Simulation summary

| Crystal | System | Theory | Remark | Result |
|---|---|---|---|---|
| O/Al(110) at a coverage of 1.1 atoms/nm² | recoil ejection of Al from the surface, outward kick perpendicular to the surface on the Al atom (6 Al-Al plus 1 Al-O surface bonds, 0.43 Å below the top atom), 0.90 nm² supercell at 0 K, one trajectory after 5.551 eV recoil | r2SCAN molecular dynamics | - | potential energy gain after 73.67 fs 3.73 eV; potential energy gain after 91.44 fs 3.90 eV; potential energy gain after 112.44 fs 4.11 eV |
| (101)-oriented alpha-cristobalite SiO2 with a silanol number of 4.9 OH/nm2 (all single silanols) | reaction Zn-O-H* + InMe3 → Zn-O-InMe2* + CH4 (next cycle's ligand exchange; following O-H* + ZnMe2 → O-ZnMe* + CH4 and then O-ZnMe* + H2O → O-Zn(OH)* + CH4; the grafted Zn is bonded to one O and one OH of the surface), simulation box cross-sectional area: 1.63 nm2 | RPBE//r2SCAN+rVV10 | r2SCAN+rVV10 missed its lab check on barriers; a lower path may exist; other bonds change too | ΔE‡_rev (adsorbed products → TS) 1.54 eV |
| homogeneous gas reaction in which CrO2Cl2 and SiH(CH3)3 swap ligands to yield CrH(O)2Cl and SiCl(CH3)3 | - | ωB97M-V//ωB97X-D3(BJ) | - | κ_Eck at 100 °C for the highest-lying TS 1; κ_Eck at 200 °C for the highest-lying TS 1; κ_Eck at 300 °C for the highest-lying TS 1; κ_Eck at 400 °C for the highest-lying TS 1 |
| acetic acid adsorbed on bare tetragonal SrTiO3(001), SrO-ended | coverage 0.83 per nm², reacted: split into C2H3O2 (on Sr) and H (on O), 1 O-H bond opened | rev-vdW-DF2//r2SCAN+rVV10 | the real surface's reconstruction is left out; other products may be lower | energy change on reactive adsorption of the gas-phase molecule (negative if exothermic) -2.41 eV |